Calculated properties

crystal & system & method & remark & log10 of net reaction events per site per second at 150 °C, disregarding competing reactions & log10 of net reaction events per site per second at 250 °C, disregarding competing reactions & log10 of net reaction events per site per second at 350 °C, disregarding competing reactions & log10 of net reaction events per site per second at 450 °C, disregarding competing reactions \\
\hline
a-SiO₂ with an OH site density of 4.1 sites/nm² & reaction O-H* + Zr(NMe2)4 → O-Zr(NMe2)3* + HNMe2 (with further changes of bonds; Zr(NMe2)4 = tetrakis(dimethylamido)zirconium), 1.45 nm² slab cell, gas phase at 10 Pa & transition-state theory on HSE06-D3(BJ)//r2SCAN+rVV10 & r2SCAN+rVV10 missed its lab check on sticking probabilities; an upper limit; no saddle was found; one patch of a glass that a learned potential made; other bonds change too; the slab has a lower form & 4.2 & 4.1 & 4.1 & 4.1 \\